DFT results

Formula	System	Functional	Remark	Result
normal Si-O bond near the interface of a-SiO$_2$ on a-InGaZnO$_4$	0.1 Å into the amorphous InGaZnO4 from interface 2, total charge 0, reaction: Si-O + HF → Si-F + H-O	HISS + transition-state theory with a kT/h prefactor	one path at one site in one model; may include a change elsewhere in the stack; not checked against measurements	log10 of the zero-point-corrected forward rate per second (at 125 °C) -4.9; log10 of the zero-point-corrected forward rate per second (at 400 °C) 2.6; log10 of the zero-point-corrected reverse rate per second (at 125 °C) -1.3; log10 of the zero-point-corrected reverse rate per second (at 400 °C) 4.7
Ga$_2$O$_3$ (amorphous)	O atom (of a hydroxyl; neighbours Ga at 1.84 Å (which has 4 O), Ga at 1.94 Å (3 O); H at 1.044 Å; 1.04 Å from the defect) at interstitial H (charge -1; as a hydroxyl; nearest metals Ga at 2.5 Å, Ga at 2.6 Å, Ga at 2.6 Å, Ga at 2.7 Å and Ga at 3.0 Å)	LAK on r2SCAN geometries	such values missed their lab check; a learned potential made the glass; metals trap two of the electrons, and in HSE06 such forms are almost never as stable as charge +1	quadrupole coupling C_Q of ¹⁷O 5.74 MHz; field-gradient asymmetry η 0.52